Simulation summary

When As on Si's site next to Sc on Si's site in 4H-SiC in P63mc (4H polytype, charge +1, spin 1/2, on the hexagonal site of Si and the quasi-cubic site of Si, about Cs symmetry, nucleus: Si with 4 C at 1.86 to 1.90 Å, 1.88 Å from the atom with the most spin) is calculated with DD-PBE0 on HSE06 geometries (remark: the isotropic part lacks core polarization), the isotropic hyperfine interaction with the ²⁹Si nucleus is 24.7 MHz and the anisotropic HF interaction constant b for ²⁹Si (defined by A∥ = a + 2b) is 0.39 MHz.
We ran PBEsol on HSE06 geometries on C on N's site next to N on O's site in Si2N2O in Cmc21 (charge +1, spin 1/2, about C1 symmetry, nucleus: Si with 3 N at 1.65 to 1.71 Å and 1 C at 1.83 Å, 1.71 Å from the atom with the most spin) (remark: the isotropic part lacks core polarization) and found that its isotropic hyperfine interaction with the ²⁹Si nucleus is 8.73 MHz and its anisotropic HF interaction constant b for ²⁹Si (defined by A∥ = a + 2b) is -6.65 MHz.
When Pt on Si's site next to Sn on Si's site in diamond cubic Si in Fd-3m (charge -1, spin 1/2, about C1 symmetry, nucleus: Si with 1 Pt at 2.31 Å and 3 Si at 2.32 to 2.38 Å, 2.31 Å from the atom with the most spin) is calculated with PBEsol on HSE06 geometries (remark: not a gapped ground state in this method; sensitive to the k-mesh; rough, as it's sensitive to the k-mesh; the isotropic part lacks core polarization), the isotropic hyperfine interaction with the ²⁹Si nucleus is -24.0 MHz and the anisotropic HF interaction constant b for ²⁹Si (defined by A∥ = a + 2b) is -6.57 MHz.
When a pair made of a Zr-on-Si substitution and an O interstitial (Zr_{Si}–O_{i}) in alpha-quartz silica (charge -1, spin 1/2, about C1 symmetry, nucleus: Si with 5 O at 1.66 to 1.79 Å, 1.79 Å from the atom with the most spin) is calculated with DD-PBE0 on HSE06 geometries (remark: the isotropic part lacks core polarization), the isotropic hyperfine interaction with the ²⁹Si nucleus is 51.0 MHz and the anisotropic HF interaction constant b for ²⁹Si (defined by A∥ = a + 2b) is -1.47 MHz.